Compound  Theory  Result
InAlAs2 (001) contacted by GdSi  DFT-r2SCAN  energy per unit interface area 0.0358 J/m2
CdS (0001) contacted by NbSi2  DFT-r2SCAN  energy per unit interface area 1.52 J/m2
Si (111) contacted by Y  DFT-r2SCAN  energy per unit interface area -2.07 J/m2
Zr5Si3 on CdS(10-10)  DFT-r2SCAN  energy per unit interface area -0.396 J/m2
TiAl on GaP(110)  DFT-r2SCAN  energy per unit interface area -0.280 J/m2
CaSi on Si(110), with segregated Pt  DFT-r2SCAN  energy per unit interface area 0.158 J/m2
In2AsP (001) contacted by W  DFT-r2SCAN  energy per unit interface area 1.43 J/m2
Si (110) contacted by Ti5Si3  DFT-r2SCAN  energy per unit interface area 0.701 J/m2
SiGe (001) contacted by Sr  DFT-r2SCAN  energy per unit interface area -1.04 J/m2
InP (001) contacted by Cd  DFT-r2SCAN  energy per unit interface area 0.434 J/m2
BAs (110) contacted by Mo  DFT-r2SCAN  energy per unit interface area 1.84 J/m2
CdSe (000-1) contacted by Au  DFT-r2SCAN  energy per unit interface area 0.561 J/m2
InAlP2 (001) contacted by Gd3Si5  DFT-r2SCAN  energy per unit interface area -0.213 J/m2
ZnSe (110) contacted by Pb  DFT-r2SCAN  energy per unit interface area 0.301 J/m2
TiN on In2AsP(001)  DFT-r2SCAN  energy per unit interface area 1.51 J/m2
Ge (110) contacted by Rh  DFT-r2SCAN  energy per unit interface area -1.39 J/m2
Al on In2AsP(110)  DFT-r2SCAN  energy per unit interface area 0.509 J/m2
ZnS (110) contacted by Ta  DFT-r2SCAN  energy per unit interface area 0.0742 J/m2
Si (110) contacted by PtSi  DFT-r2SCAN  energy per unit interface area 0.776 J/m2
TiAl on InAs(110)  DFT-r2SCAN  energy per unit interface area 0.524 J/m2
GaSb (001) contacted by Zr5Si3  DFT-r2SCAN  energy per unit interface area 0.417 J/m2
InAs (001) contacted by MoSi2  DFT-r2SCAN  energy per unit interface area 1.99 J/m2
BeTe (110) contacted by Zr5Si3  DFT-r2SCAN  energy per unit interface area 0.119 J/m2
InP (110) contacted by NiSi  DFT-r2SCAN  energy per unit interface area 0.957 J/m2
InAs (001) contacted by W  DFT-r2SCAN  energy per unit interface area 1.74 J/m2
Ge (111) contacted by Zr  DFT-r2SCAN  energy per unit interface area -2.19 J/m2
GaP (110) contacted by TaC  DFT-r2SCAN  energy per unit interface area 1.03 J/m2
AlGaAs2 (110) contacted by PdIn  DFT-r2SCAN  energy per unit interface area 0.884 J/m2
InAlP2 (110) contacted by Dy  DFT-r2SCAN  energy per unit interface area -3.82 J/m2
Cu/V  DFT-r2SCAN  specific interface energy σ_int 0.600 J/m2; work of separation W_sep 3.61 J/m2
RhGe on AlAs(001)  DFT-r2SCAN  energy per unit interface area 0.973 J/m2
SiGe (001) contacted by WSi2  DFT-r2SCAN  energy per unit interface area 1.67 J/m2